With DFT-PBEsol, we obtain for a neutral Cd self-interstitial (Cd_i) in monoclinic ordered CdS0.25Se0.75 (No. 6) (32-atom supercell, referenced to the pure elements) an E_form of 1.78 eV.

Calculations on zinc-blende indium(III) phosphide (No. 216) with DFT-r2SCAN yield a polycrystalline longitudinal sound velocity of 4.940 km s⁻¹, a v_t (polycrystal) of 2.717 km s⁻¹ and an elastic Debye temperature θ_D of 305.4 K. In the lab, it shows a longitudinal speed of sound of 5.13 km/s, a transverse speed of sound of 3.1 km/s and a Debye temperature of 321 K (zincblende, 0 K).

With DFT-HSE06, we obtain for orthorhombic Mg3GaSn4 (No. 47) an average DOS within approximately ±0.4 eV of the Fermi level of 0.392 states/eV per atom.

With DFT (LDA), we obtain for a (100)-oriented orthorhombic Cs2Te3 surface (No. 71) (4.4 Å thin film) a CBM depth below vacuum of 2.65 eV.

Calculations on orthorhombic Ta4TiWMo10 (No. 65) with DFT-PBEsol yield a polycrystalline longitudinal sound velocity of 5.620 km s⁻¹, a v_t (polycrystal) of 2.904 km s⁻¹ and an elastic Debye temperature θ_D of 385.5 K.

With PET-OMAD-S (machine-learned potential), we obtain for tetragonal MgZrRh (No. 129) a Hill-averaged shear modulus G_H of 47.35 GPa, an E_Hill of 118.3 GPa, an elastic tensor component C11 of 146.1 GPa, an elastic tensor component C12 of 82.42 GPa, an elastic tensor component C13 of 50.16 GPa and an elastic tensor component C33 of 89.42 GPa.

With DFT-HSE06, we obtain for a neutral Au vacancy (V_Au) (next to 2 Ag, 3 Au and 7 Zn) in monoclinic Au5Ag2Zn5 (No. 12) (36-atom supercell, referenced to the pure elements) (remark: doubtful: it includes the strain energy of another functional's geometry) an E_form of 0.93 eV.

With DFT-PBEsol, we obtain for CsC2N5 (C2/c) a V/N of 17.3 A^3/atom.

Calculations on a (11-20)-oriented rhombohedral CdGaSbSe surface (No. 160) (15.1 Å thin film) with DFT-PBEsol yield a specific surface energy of 0.42 J m⁻².

Calculations on a neutral Bi-on-Ti antisite (Bi_Ti) in cubic Ti6InBi (No. 200) (supercell size: 32 atoms) with DFT-r2SCAN yield an average DOS within approximately ±0.4 eV of the Fermi level of 1.248 states/eV per atom.

With r²SCAN+SOC, we obtain for cubic RuRh3 (No. 221) an average DOS within approximately ±0.2 eV of the Fermi level of 1.144 states/eV per atom and a Fermi velocity averaged over the Fermi surface of 5.106 10⁵ m/s.

Calculations on Li substituting for Zn in ZnO2 (Pa-3) (1 in 16) with PBEsol+D3(BJ) (remark: doubtful: it includes the strain energy of another functional's geometry) yield a substitutional energy of -0.57 eV.

Calculations on Si at the Al position (Si_Al) (next to 5 Al, 2 Rh and 2 Ti) in tetragonal Ti2RhCuAl8 (No. 123) (on 1 of 16 sublattice sites) with r²SCAN+SOC (remark: doubtful: it includes the strain energy of another functional's geometry) yield a substitutional energy of -0.32 eV.

With DFT-HSE06, we obtain for a neutral Sr vacancy (V_Sr) in trigonal Sr3AuIn3Ge2 (No. 157) (27-atom supercell, referenced to the pure elements) (remark: doubtful: it includes the strain energy of another functional's geometry) an E_form of 2.94 eV.

With r²SCAN+SOC, we obtain for Pb at the Al position (Pb_Al) in tetragonal trititanium aluminide (No. 139) (on 1 of 9 sublattice sites) an average DOS within approximately ±0.4 eV of the Fermi level of 1.000 states/eV per atom.

Calculations on orthorhombic Mg2Ti3In (No. 38) with AM05 (remark: doubtful: it includes the strain energy of another functional's geometry) yield an E_f of 0.10 eV atom⁻¹.